Ge3 Si13 (Pm), neutral Ge-on-Si antisite defect (site 12 of 13), 32-atom simulation cell by PBE → average outward movement of the atoms coordinating the defect site 0.037 Å, largest host-atom relaxation distance 0.043 Å
Hf₂ZrSe₆ (hafnium zirconium selenide) (P3̄1m), two-dimensional structure, 2-layer-thick film by PBE0@PBE → E_vac − E_VBM 6.26 eV
Al (Fm3̄m) by SevenNet-0 (machine-learned potential) → vL (polycrystal) 6.366 km s⁻¹, polycrystalline shear wave velocity 2.857 km s⁻¹, Debye temperature ΘD from the average sound velocity 377.2 K [experiment: longitudinal speed of sound = 6300 m/s, or 6.3 km/s (mean value), transverse speed of sound = 3.1 km/s (273 K), Debye temperature = 428 K (referred to 0 K)]
H1 Si3, two-dimensional structure, chlorine replacing the outermost hydrogen by PBE → calculated band-gap energy 0.97 eV
L10 NiFe (P4/mmm), (110)-oriented surface, 8.9 Å thick by PBE → magnetic moment per atom 1.71 μ_B/atom
intermetallic Ag₂CuSn (Pmmn), (100)-oriented surface, 4.7 Å thick by PET-OMat-S (machine-learned potential) → surface energy γ 0.64 J/m²
RbLiO (P63/mmc), (11-20) surface, 3.4 Å film by PBE+D3(BJ) → E_vac − E_CBM 1.07 eV
F2 H1 Li1 (R3̄m), neutral H vacancy defect, -2% biaxial strain in the (0001) plane of the ordered structure, 32-atom supercell by r2SCAN+D3(BJ) → net magnetic moment of the simulation cell (spin only) 1 μ_B, largest local magnetic moment (spin contribution) 0.382 μ_B
Cd3SSeTe (P3m1), neutral Te-on-Se antisite (site 2 of 2), 36-atom cell by HSEsol → calculated width of the largest electronic gap close to EF 0.680 eV, calculated energy gap between occupied and unoccupied states 0.680 eV
C1 Hf1 N1 Zr1 (R3m), S-for-C substitution, 1-in-7 replacement by PET-OMAD-S (machine-learned potential) → ΔE_sub 0.12 eV
VTaNbC₃ (vanadium tantalum niobium carbide) (P3m1), neutral vanadium vacancy defect, 24-atom simulation cell by r2SCAN → average outward movement of the atoms coordinating the defect site 0.054 Å, largest host-atom relaxation distance 0.120 Å
H1 I1 Li2 O1 (Pnma), (001)-oriented surface, 13.0 Å thick by PW91 → E_vac − E_CBM 2.01 eV
S1 Se3 Sn2 (P2/m), P-for-S substitution, 1-in-4 replacement by r2SCAN+D3(BJ) → ΔE_sub 2.18 eV
C40 VSi₂, (0001)-oriented surface, 6.4 Å thick by PBE → D(E) averaged from about 0.2 eV below to about 0.2 eV above EF 0.664 states/eV per atom, DOS spin polarization near EF -2.29 %, largest local magnetic moment (spin contribution) 1.061 μ_B
C15 SrPt₂, neutral Sr vacancy defect, 24-atom simulation cell by r2SCAN → average outward movement of the atoms coordinating the defect site -0.044 Å, largest host-atom relaxation distance 0.340 Å
BiNbC₂ (bismuth niobium carbide) (R3m), two-dimensional structure, layer number N = 1 by PBE+D3(BJ) → orientationally averaged effective hole mass (harmonic average) 0.685 m_e